DFT results

ordered AgTe$_{0.5}$S$_{1.5}$(010) slab [No. 9], t$_{film}$ = 17.0 Å; HSE06; E$_{surf}$ 0.21 J/m^2
TiTa$_2$Nb$_2$(110) slab [No. 12], t$_{film}$ = 8.7 Å; HSE06 (remark: doubtful: it includes the strain energy of another functional's geometry); E$_{surf}$ 2.55 J/m^2
Pt$_2$Au(100) slab [No. 139], t$_{film}$ = 5.6 Å; HSE06 (remark: doubtful: it includes the strain energy of another functional's geometry); E$_{surf}$ 1.74 J/m^2
SrCa$_2$In$_2$Ge(010) slab [No. 63], t$_{film}$ = 5.8 Å; PBEsol; E$_{surf}$ 0.45 J/m^2
NiCuAl(001) slab [No. 63], t$_{film}$ = 9.5 Å; PET-OMat-S (machine-learned potential); E$_{surf}$ 1.80 J/m^2
Ag$_2$GaAl$_6$(100) slab [No. 12], t$_{film}$ = 4.2 Å; PET-MAD-S 1.6 (machine-learned potential) (remark: doubtful); E$_{surf}$ 1.12 J/m^2
TaRu$_3$Al$_2$(110) slab [No. 123], t$_{film}$ = 8.7 Å; r2SCAN+SOC; E$_{surf}$ 2.63 J/m^2
PbHfO$_3$(11-20) slab [No. 148], t$_{film}$ = 11.0 Å; PBEsol; E$_{surf}$ 0.77 J/m^2
RhZn2Ga [P21/m], (010) surface, 6.2 Å film; TM (remark: doubtful: it includes the strain energy of another functional's geometry); E$_{surf}$ 1.65 J/m^2
U3Si [I4/mcm], (101) surface, 7.3 Å film; PBEsol+SOC (remark: doubtful: it includes the strain energy of another functional's geometry); E$_{surf}$ 2.04 J/m^2
Zr$_6$GeSb$_2$(10-10) slab [No. 189], t$_{film}$ = 6.5 Å; BEEF-vdW (remark: doubtful: it includes the strain energy of another functional's geometry); E$_{surf}$ 1.55 J/m^2
AuSn$_2$Bi(11-20) slab [No. 160], t$_{film}$ = 6.4 Å; r²SCAN; E$_{surf}$ 0.42 J/m^2
ordered Cd$_{0.25}$Zn$_{0.75}$S$_{0.75}$Te$_{0.25}$(010) slab [No. 8], t$_{film}$ = 9.9 Å; PET-MAD-S 1.6+D3(BJ) (machine-learned potential); E$_{surf}$ 0.37 J/m^2
HfCoNiIn(110) slab [No. 216], t$_{film}$ = 6.6 Å; HSEsol (remark: doubtful: it includes the strain energy of another functional's geometry); E$_{surf}$ 2.18 J/m^2
Sr5Ga2 [C2/c], (001) surface, 8.1 Å film; PBEsol; E$_{surf}$ 0.57 J/m^2
KInGe2O6 [C2/c], (001) surface, 8.2 Å film; HISS (remark: doubtful: it includes the strain energy of another functional's geometry); E$_{surf}$ 1.26 J/m^2
La$_2$IrAg(11-20) slab [No. 166], t$_{film}$ = 4.2 Å; SG4 (remark: doubtful: it includes the strain energy of another functional's geometry); E$_{surf}$ 0.94 J/m^2
NiAuIn4 [P4/mmm], (101) surface, 11.0 Å film; HSE06 (remark: doubtful: it includes the strain energy of another functional's geometry); E$_{surf}$ 0.84 J/m^2
rutile MoO$_2$(101) slab, t$_{film}$ = 5.2 Å; vdW-DF2 (remark: doubtful: it includes the strain energy of another functional's geometry); E$_{surf}$ 1.12 J/m^2
Cd4ZnSe2Te3 [Imm2], (010) surface, 8.8 Å film; HSE06; E$_{surf}$ 0.26 J/m^2
Sc3RhAu2 [P4/mmm], (110) surface, 9.3 Å film; HSE06 (remark: doubtful: it includes the strain energy of another functional's geometry); E$_{surf}$ 1.29 J/m^2
Fe$_7$Co$_2$(0001) slab [No. 164], t$_{film}$ = 7.3 Å; HSE06 (remark: doubtful: it includes the strain energy of another functional's geometry); E$_{surf}$ 2.65 J/m^2
Ir2Cu3Al3 [P3m1], (11-20) surface, 10.4 Å film; LDA (remark: doubtful: it includes the strain energy of another functional's geometry); E$_{surf}$ 2.05 J/m^2
Rh$_3$In$_4$(10-11) slab [No. 166], t$_{film}$ = 11.5 Å; optB88-vdW (remark: doubtful: it includes the strain energy of another functional's geometry); E$_{surf}$ 1.35 J/m^2